Compound	Symmetry	System	Theory	Remark	Result
lutetium titanate (Lu2Ti2O7)	C2/m, monoclinic	conduction electrons	r2SCAN + SOC	The electrons are so heavy that they may hop rather than move in bands, which the calculation assumes	Seebeck coefficient at 900 K (doping 1e+18 per cm³) -871 μV/K; Seebeck coefficient at 900 K (doping 1e+19 per cm³) -672 μV/K; Seebeck coefficient at 900 K (doping 1e+20 per cm³) -474 μV/K; Seebeck coefficient at 900 K (doping 1e+21 per cm³) -275 μV/K
Ba2SrCaTe4	P2/m, monoclinic	hole carriers	r2SCAN + SOC	-	Seebeck coefficient at 900 K (doping 1e+18 per cm³) 622 μV/K; Seebeck coefficient at 900 K (doping 1e+19 per cm³) 425 μV/K; Seebeck coefficient at 900 K (doping 1e+20 per cm³) 235 μV/K; Seebeck coefficient at 900 K (doping 1e+21 per cm³) 85 μV/K
vacancy-ordered double perovskite cesium hexachlorotitanate	-	hole carriers	HSE06 + SOC	-	Seebeck coefficient at 900 K (doping 1e+18 per cm³) 847 μV/K; Seebeck coefficient at 900 K (doping 1e+19 per cm³) 648 μV/K; Seebeck coefficient at 900 K (doping 1e+20 per cm³) 450 μV/K; Seebeck coefficient at 900 K (doping 1e+21 per cm³) 253 μV/K
SrCl2·6H2O	P321, trigonal	conduction electrons	HSE06 + SOC	-	Seebeck coefficient at 900 K (doping 1e+18 per cm³) -537 μV/K; Seebeck coefficient at 900 K (doping 1e+19 per cm³) -341 μV/K; Seebeck coefficient at 900 K (doping 1e+20 per cm³) -158 μV/K
Li2UMo2O10	P-1, triclinic	hole carriers	r2SCAN + SOC	The holes are so heavy that they may hop rather than move in bands, which the calculation assumes	Seebeck coefficient at 900 K (doping 1e+18 per cm³) 791 μV/K; Seebeck coefficient at 900 K (doping 1e+19 per cm³) 593 μV/K; Seebeck coefficient at 900 K (doping 1e+20 per cm³) 394 μV/K; Seebeck coefficient at 900 K (doping 1e+21 per cm³) 188 μV/K
Cd2SnO4	Pbam	holes	r2SCAN + SOC	The undoped crystal's own electrons and holes change the coefficient by 10 μV/K or more up to 10¹⁸ per cm³ at 900 K, and the second set's often at heavier doping and lower temperature too. Those values hang on the gap, and on giving electrons and holes the same relaxation time. r2SCAN usually makes a gap too narrow. HSE06 gives these bands a gap of 2.05 eV	Seebeck coefficient at 900 K (doping 1e+18 per cm³) 486 μV/K; Seebeck coefficient at 900 K (doping 1e+19 per cm³) 643 μV/K; Seebeck coefficient at 900 K (doping 1e+20 per cm³) 450 μV/K; Seebeck coefficient at 900 K (doping 1e+21 per cm³) 252 μV/K
silicon carbide (SiC)	P3m1, trigonal	conduction electrons	r2SCAN + SOC	-	Seebeck coefficient at 900 K (doping 1e+18 per cm³) -621 μV/K; Seebeck coefficient at 900 K (doping 1e+19 per cm³) -424 μV/K; Seebeck coefficient at 900 K (doping 1e+20 per cm³) -231 μV/K; Seebeck coefficient at 900 K (doping 1e+21 per cm³) -68 μV/K
cesium tin fluoride (CsSnF3)	Pnma, orthorhombic	conduction electrons	r2SCAN + SOC	-	Seebeck coefficient at 900 K (doping 1e+18 per cm³) -749 μV/K; Seebeck coefficient at 900 K (doping 1e+19 per cm³) -550 μV/K; Seebeck coefficient at 900 K (doping 1e+20 per cm³) -352 μV/K; Seebeck coefficient at 900 K (doping 1e+21 per cm³) -158 μV/K
lithium monophosphide (LiP)	P2_1/c, monoclinic	hole carriers	HSE06 + SOC	-	Seebeck coefficient at 900 K (doping 1e+18 per cm³) 685 μV/K; Seebeck coefficient at 900 K (doping 1e+19 per cm³) 487 μV/K; Seebeck coefficient at 900 K (doping 1e+20 per cm³) 292 μV/K; Seebeck coefficient at 900 K (doping 1e+21 per cm³) 118 μV/K
K2ZnBr4	P21	holes	r2SCAN + SOC	-	Seebeck coefficient at 900 K (doping 1e+18 per cm³) 737 μV/K; Seebeck coefficient at 900 K (doping 1e+19 per cm³) 539 μV/K; Seebeck coefficient at 900 K (doping 1e+20 per cm³) 342 μV/K; Seebeck coefficient at 900 K (doping 1e+21 per cm³) 153 μV/K
CdBeSe2	Pna2_1, orthorhombic	hole carriers	r2SCAN + SOC	-	Seebeck coefficient at 900 K (doping 1e+18 per cm³) 660 μV/K; Seebeck coefficient at 900 K (doping 1e+19 per cm³) 463 μV/K; Seebeck coefficient at 900 K (doping 1e+20 per cm³) 271 μV/K; Seebeck coefficient at 900 K (doping 1e+21 per cm³) 107 μV/K
ScRh3C	Pm-3m	holes	HSE06 + SOC	-	Seebeck coefficient at 900 K (doping 1e+18 per cm³) 62 μV/K; Seebeck coefficient at 900 K (doping 1e+19 per cm³) 66 μV/K; Seebeck coefficient at 900 K (doping 1e+20 per cm³) 97 μV/K; Seebeck coefficient at 900 K (doping 1e+21 per cm³) 133 μV/K
Mg2AuGaSe4	I-42m, tetragonal	conduction electrons	r2SCAN + SOC	-	Seebeck coefficient at 900 K (doping 1e+18 per cm³) -400 μV/K; Seebeck coefficient at 900 K (doping 1e+19 per cm³) -212 μV/K; Seebeck coefficient at 900 K (doping 1e+20 per cm³) -77 μV/K
tricalcium tungstate (Ca3WO6)	P2_1/c, monoclinic	hole carriers	r2SCAN + SOC	The holes are so heavy that they may hop rather than move in bands, which the calculation assumes	Seebeck coefficient at 900 K (doping 1e+18 per cm³) 857 μV/K; Seebeck coefficient at 900 K (doping 1e+19 per cm³) 659 μV/K; Seebeck coefficient at 900 K (doping 1e+20 per cm³) 461 μV/K; Seebeck coefficient at 900 K (doping 1e+21 per cm³) 261 μV/K
2H-molybdenum sulfide selenide	P6_3mc, hexagonal	hole carriers	r2SCAN + SOC	The undoped crystal's own electrons and holes change the coefficient by 10 μV/K or more up to 10¹⁸ per cm³ at 900 K, and the second set's often at heavier doping and lower temperature too. Those values hang on the gap, and on giving electrons and holes the same relaxation time. r2SCAN usually makes a gap too narrow. HSE06 gives these bands a gap of 1.35 eV	Seebeck coefficient at 900 K (doping 1e+18 per cm³) 338 μV/K; Seebeck coefficient at 900 K (doping 1e+19 per cm³) 413 μV/K; Seebeck coefficient at 900 K (doping 1e+20 per cm³) 227 μV/K; Seebeck coefficient at 900 K (doping 1e+21 per cm³) 87 μV/K
MgHgSn2P4	I-4, tetragonal	hole carriers	r2SCAN + SOC	The undoped crystal's own electrons and holes change the coefficient by 10 μV/K or more up to 10¹⁸ per cm³ at 900 K, and the second set's often at heavier doping and lower temperature too. Those values hang on the gap, and on giving electrons and holes the same relaxation time. r2SCAN usually makes a gap too narrow. HSE06 gives these bands a gap of 1.33 eV	Seebeck coefficient at 900 K (doping 1e+18 per cm³) 682 μV/K; Seebeck coefficient at 900 K (doping 1e+19 per cm³) 512 μV/K; Seebeck coefficient at 900 K (doping 1e+20 per cm³) 317 μV/K; Seebeck coefficient at 900 K (doping 1e+21 per cm³) 139 μV/K
SrYSi4N7	P63mc	holes	HSE06 + SOC	-	Seebeck coefficient at 900 K (doping 1e+18 per cm³) 775 μV/K; Seebeck coefficient at 900 K (doping 1e+19 per cm³) 577 μV/K; Seebeck coefficient at 900 K (doping 1e+20 per cm³) 378 μV/K; Seebeck coefficient at 900 K (doping 1e+21 per cm³) 180 μV/K
thulium oxysulfide (Tm2O2S)	P-3m1, trigonal	hole carriers	r2SCAN + SOC	-	Seebeck coefficient at 900 K (doping 1e+18 per cm³) 724 μV/K; Seebeck coefficient at 900 K (doping 1e+19 per cm³) 526 μV/K; Seebeck coefficient at 900 K (doping 1e+20 per cm³) 330 μV/K; Seebeck coefficient at 900 K (doping 1e+21 per cm³) 144 μV/K
tin thiohypodiphosphate (Sn2P2S6)	R-3, rhombohedral	conduction electrons	HSE06 + SOC	-	Seebeck coefficient at 900 K (doping 1e+18 per cm³) -730 μV/K; Seebeck coefficient at 900 K (doping 1e+19 per cm³) -532 μV/K; Seebeck coefficient at 900 K (doping 1e+20 per cm³) -333 μV/K; Seebeck coefficient at 900 K (doping 1e+21 per cm³) -134 μV/K
Ba2BiScO5	Cmc21	holes	HSE06 + SOC	The holes are so heavy that they may hop rather than move in bands, which the calculation assumes	Seebeck coefficient at 900 K (doping 1e+18 per cm³) 838 μV/K; Seebeck coefficient at 900 K (doping 1e+19 per cm³) 640 μV/K; Seebeck coefficient at 900 K (doping 1e+20 per cm³) 441 μV/K; Seebeck coefficient at 900 K (doping 1e+21 per cm³) 240 μV/K
MgZn3Se4	P-43m, cubic	conduction electrons	HSE06 + SOC	-	Seebeck coefficient at 900 K (doping 1e+18 per cm³) -398 μV/K; Seebeck coefficient at 900 K (doping 1e+19 per cm³) -210 μV/K; Seebeck coefficient at 900 K (doping 1e+20 per cm³) -72 μV/K
CuGe2P3	Cc	electrons	r2SCAN + SOC	The undoped crystal's own electrons and holes change the coefficient by 10 μV/K or more up to 10¹⁸ per cm³ at 300 K, up to 10¹⁹ at 600 K and up to 10²⁰ at 900 K, and the second set's often at heavier doping and lower temperature too. Those values hang on the gap, and on giving electrons and holes the same relaxation time. r2SCAN usually makes a gap too narrow. HSE06 gives these bands a gap of 0.64 eV	Seebeck coefficient at 900 K (doping 1e+18 per cm³) -25 μV/K; Seebeck coefficient at 900 K (doping 1e+19 per cm³) -93 μV/K; Seebeck coefficient at 900 K (doping 1e+20 per cm³) -185 μV/K; Seebeck coefficient at 900 K (doping 1e+21 per cm³) -112 μV/K
AgGaGeSe4	I-4, tetragonal	hole carriers	r2SCAN + SOC	-	Seebeck coefficient at 900 K (doping 1e+18 per cm³) 812 μV/K; Seebeck coefficient at 900 K (doping 1e+19 per cm³) 614 μV/K; Seebeck coefficient at 900 K (doping 1e+20 per cm³) 415 μV/K; Seebeck coefficient at 900 K (doping 1e+21 per cm³) 214 μV/K
SrSnV2O8	C2/c, monoclinic	hole carriers	r2SCAN + SOC	-	Seebeck coefficient at 900 K (doping 1e+18 per cm³) 820 μV/K; Seebeck coefficient at 900 K (doping 1e+19 per cm³) 622 μV/K; Seebeck coefficient at 900 K (doping 1e+20 per cm³) 424 μV/K; Seebeck coefficient at 900 K (doping 1e+21 per cm³) 227 μV/K